First-principles data

1. MnB (Cmcm): PBEsol+DMFT maximum long-time d-shell magnetic moment in the paramagnetic phase 1.270 μB, maximum equal-time d-shell moment 2.250 μB
2. delafossite GaCuO2 (R-3m), molybdenum replacing gallium (Mo(Ga)), with 25% molybdenum: PBEsol+DMFT maximum long-time d-shell magnetic moment in the paramagnetic phase 2.760 μB, maximum equal-time d-shell moment 2.928 μB
3. Fe2Pt2PdNi2 (C2/m), (001) surface, 11.7 Å film: PBEsol+DMFT maximum long-time d-shell magnetic moment in the paramagnetic phase 3.007 μB, maximum equal-time d-shell moment 3.108 μB
4. CrMoNb2N4 (C2/m), neutral nitrogen self-interstitial (N(i)), supercell of 32 atoms: PBEsol+DMFT maximum long-time d-shell magnetic moment in the paramagnetic phase 2.502 μB, maximum equal-time d-shell moment 2.810 μB
5. Cr3Si-type NiV3: PBEsol+DMFT maximum long-time d-shell magnetic moment in the paramagnetic phase 0.290 μB, maximum equal-time d-shell moment 1.905 μB
6. AlGaNiO4 (Imma), neutral antisite gallium on the nickel sublattice (Ga(Ni)), supercell of 28 atoms: PBEsol+DMFT (remark: not the ground state) maximum long-time d-shell magnetic moment in the paramagnetic phase 1.889 μB, maximum equal-time d-shell moment 1.923 μB
7. Ni6PdFe2, (001) surface slab, approximately 7 Å thick, indexed in the unit cell of the ordered structure: PBEsol+DMFT maximum long-time d-shell magnetic moment in the paramagnetic phase 2.605 μB, maximum equal-time d-shell moment 2.793 μB
8. CoTl3Cl5 (I4/mcm), rubidium replacing thallium (Rb(Tl)) (8-fold site), substituted fraction x = 1/12: PBEsol+DMFT maximum long-time d-shell magnetic moment in the paramagnetic phase 2.868 μB, maximum equal-time d-shell moment 2.893 μB
9. Pt2Co (Cmcm): PBEsol+DMFT maximum long-time d-shell magnetic moment in the paramagnetic phase 1.439 μB, maximum equal-time d-shell moment 1.851 μB, ratio of the quasiparticle effective mass to the band mass 2.776
10. Sc5Si2Sb (Fmmm), Nb substituting for Sc (9-fold site), 1 in 20: PBEsol+DMFT maximum long-time d-shell magnetic moment in the paramagnetic phase 0.233 μB, maximum equal-time d-shell moment 1.791 μB
11. KNaRu2O6 (C2/c), (001) surface, 13.7 Å film: PBEsol+DMFT (remark: not the ground state) maximum long-time d-shell magnetic moment in the paramagnetic phase 0.714 μB, maximum equal-time d-shell moment 1.586 μB
12. Sn2MnSbO8 (Cmmm): PBEsol+DMFT maximum long-time d-shell magnetic moment in the paramagnetic phase 3.923 μB, maximum equal-time d-shell moment 3.995 μB
13. NiCoY2B2N2 (P-4m2), manganese replacing cobalt (Mn(Co)), substituted fraction x = 1/4: PBEsol+DMFT maximum long-time d-shell magnetic moment in the paramagnetic phase 0.354 μB, maximum equal-time d-shell moment 2.012 μB
14. Ag3Rh2Mg4 (P-3m1): PBEsol+DMFT maximum long-time d-shell magnetic moment in the paramagnetic phase 0.028 μB, maximum equal-time d-shell moment 0.936 μB, ratio of the quasiparticle effective mass to the band mass 1.047
15. InV4C2As (11-20) surface (P-6m2), 4.5 Å thick: PBEsol+DMFT maximum long-time d-shell magnetic moment in the paramagnetic phase 0.257 μB, maximum equal-time d-shell moment 1.827 μB, ratio of the quasiparticle effective mass to the band mass 1.219
16. InAuRh2 (P4/mmm): PBEsol+DMFT maximum long-time d-shell magnetic moment in the paramagnetic phase 0.173 μB, maximum equal-time d-shell moment 1.191 μB
17. SrFeRhAs2 (I-4m2): PBEsol+DMFT maximum long-time d-shell magnetic moment in the paramagnetic phase 0.463 μB, maximum equal-time d-shell moment 1.868 μB, ratio of the quasiparticle effective mass to the band mass 1.364
18. Hf2TiC2N (P3m1), selenium replacing carbon (Se(C)) (next to 3 Hf and 3 Ti), substituted fraction x = 1/8: PBEsol+DMFT maximum long-time d-shell magnetic moment in the paramagnetic phase 0.185 μB, maximum equal-time d-shell moment 1.521 μB
19. V2TaGe2 (P4/mbm): PBEsol+DMFT maximum long-time d-shell magnetic moment in the paramagnetic phase 0.290 μB, maximum equal-time d-shell moment 1.878 μB, ratio of the quasiparticle effective mass to the band mass 1.259
20. PdPtFe4 (P2/m): PBEsol+DMFT maximum long-time d-shell magnetic moment in the paramagnetic phase 2.232 μB, maximum equal-time d-shell moment 2.619 μB
21. ZnCo3 (11-20) surface (P-6m2), 6.3 Å thick: PBEsol+DMFT maximum long-time d-shell magnetic moment in the paramagnetic phase 1.478 μB, maximum equal-time d-shell moment 1.831 μB, ratio of the quasiparticle effective mass to the band mass 3.702
22. VPt3 (Pm-3m): PBEsol+DMFT maximum long-time d-shell magnetic moment in the paramagnetic phase 1.320 μB, maximum equal-time d-shell moment 2.198 μB
23. TaFeNi2O6 (R3): PBEsol+DMFT maximum long-time d-shell magnetic moment in the paramagnetic phase 4.738 μB, maximum equal-time d-shell moment 4.763 μB
24. Ni2Rh7 (P-31m), platinum replacing nickel (Pt(Ni)), substituted fraction x = 1/6: PBEsol+DMFT maximum long-time d-shell magnetic moment in the paramagnetic phase 0.270 μB, maximum equal-time d-shell moment 1.316 μB